Computed values

Q: What does r2SCAN+rVV10 give for an orthorhombic (Pca2_1) ZrO<sub>2</sub>(111) ferroelectric capacitor with Ru(0001) electrodes at zero bias (6 cation planes thick, hcp Ru strained to fit the film, abrupt single-domain model, polarization counted from cubic fluorite, polarized from bottom to top, with one O vacancy just under cation plane 6 from the bottom (by its place in the cubic fluorite), on a site that is fourfold in the bulk, one per 46 Å², neutral cell, planes counted from the interface that the polarization points away from) (remark: not checked against measurements)?
A: The Fermi-level density of states of cation layer 1 is 0.091 per eV per cation, the Fermi-level density of states of cation layer 2 is 0.0051 per eV per cation, the Fermi-level density of states of cation layer 3 is 0.00034 per eV per cation, the Fermi-level density of states of cation layer 4 is 0.00049 per eV per cation, the Fermi-level density of states of cation layer 5 is 0.0089 per eV per cation and the Fermi-level density of states of cation layer 6 is 0.14 per eV per cation.

Task: estimate the r2SCAN+rVV10 result for an orthorhombic (Pca2_1) Hf<sub>0.5</sub>Zr<sub>0.5</sub>O<sub>2</sub>(001) ferroelectric capacitor with Mo(110) electrodes at zero bias (8 cation planes thick, ordered alloy, bcc Mo strained to fit the film, single domain, polarization counted from cubic fluorite, with In in place of all the outermost cations and 1/2 O removed for each outermost cation at its top interface, polarized away from the top interface, planes counted from the interface that the polarization points away from) (remark: not checked against measurements; an interface reacted).
Answer: Fermi-level density of states of cation layer 1 0.055 per eV per cation, Fermi-level density of states of cation layer 2 0.0049 per eV per cation, Fermi-level density of states of cation layer 3 0.00064 per eV per cation, Fermi-level density of states of cation layer 4 5.4e-05 per eV per cation, Fermi-level density of states of cation layer 5 3.9e-05 per eV per cation and Fermi-level density of states of cation layer 6 0.00047 per eV per cation